First-principles data

We ran PBEsol on a neutral cobalt vacancy in cubic Co4FeNb in F-43m, cubic (supercell of 24 atoms) and found that its density of electronic states g(E) within roughly 0.4 eV on either side of the Fermi level is 1.253 states/eV per atom, its electron spin polarization in an energy window around E_F is -55.83 %, its net magnetic moment of the simulation cell (spin only) is 25.84 μB and its maximum local spin moment is 2.597 μB.
We ran HSE06 on a neutral carbon vacancy (site 2 of 3) in monoclinic Zr6C5O in C2/m, monoclinic (supercell of 36 atoms) and found that its density of electronic states g(E) within roughly 0.4 eV on either side of the Fermi level is 0.186 states/eV per atom.
We ran LDA on zinc at the aluminum position (site 2 of 2) in monoclinic Al3Nb2Hf4C3 in C2/c, monoclinic (1 of 6 replaced) and found that its density of electronic states g(E) within roughly 0.4 eV on either side of the Fermi level is 0.384 states/eV per atom.
We ran PBEsol on a neutral Al-on-Ge antisite in Zr3CuAl3Ge2 in P-62m (27-atom cell) and found that its density of electronic states g(E) within roughly 0.4 eV on either side of the Fermi level is 0.405 states/eV per atom.
When a neutral Zn vacancy (next to 2 Ni and 8 Zn) in HfNiZn11 in P-1 (26-atom cell) is calculated with r²SCAN+SOC, the density of electronic states g(E) within roughly 0.4 eV on either side of the Fermi level is 0.340 states/eV per atom.
We ran PBEsol+SOC on a neutral rhodium antisite on the yttrium site in cubic NiRhScY in F-43m, cubic (supercell of 32 atoms) and found that its density of electronic states g(E) within roughly 0.4 eV on either side of the Fermi level is 0.638 states/eV per atom.
We ran r2SCAN on tetragonal SnCdTe2 in P4/mmm, tetragonal and found that its density of electronic states g(E) within roughly 0.4 eV on either side of the Fermi level is 0.213 states/eV per atom, its G_H is 24.34 GPa, its modulus of elasticity (Hill average) is 62.60 GPa, its Poisson's ratio ν_H in the Hill approximation is 0.286, its polycrystalline longitudinal sound velocity is 3.474 km s⁻¹ and its shear sound speed (polycrystalline) is 1.902 km s⁻¹.
We ran LDA on Ca3LaZn8 in P3 and found that its density of electronic states g(E) within roughly 0.4 eV on either side of the Fermi level is 0.518 states/eV per atom.
We ran r2SCAN on nickel at the cobalt position in hexagonal CoFeSi in P-62m, hexagonal (1 of 9 replaced) and found that its density of electronic states g(E) within roughly 0.4 eV on either side of the Fermi level is 0.508 states/eV per atom, its electron spin polarization in an energy window around E_F is -59.88 %, its net magnetic moment of the simulation cell (spin only) is 27.11 μB and its maximum local spin moment is 2.614 μB.
When Ga substituting for B in LaMn2BSi2 in P4/mmm (1 in 4) is calculated with MVS (remark: doubtful: the result may owe much to the strain of another method's geometry), the density of electronic states g(E) within roughly 0.4 eV on either side of the Fermi level is 0.367 states/eV per atom, the electron spin polarization in an energy window around E_F is -21.85 %, the net magnetic moment of the simulation cell (spin only) is 22.28 μB and the maximum local spin moment is 3.285 μB.
We ran rSCAN on hydrogen at the oxygen position (site 1 of 4) in orthorhombic TiW2HfO8 in Cmm2, orthorhombic (x_H = 12.5%) and found that its density of electronic states g(E) within roughly 0.4 eV on either side of the Fermi level is 0.370 states/eV per atom.
We ran PBEsol on a neutral copper vacancy in A-site-ordered perovskite Cu3Fe4LaO12 (supercell of 40 atoms) and found that its density of electronic states g(E) within roughly 0.4 eV on either side of the Fermi level is 0.528 states/eV per atom, its electron spin polarization in an energy window around E_F is -16.83 %, its net magnetic moment of the simulation cell (spin only) is 20.71 μB and its maximum local spin moment is 2.178 μB.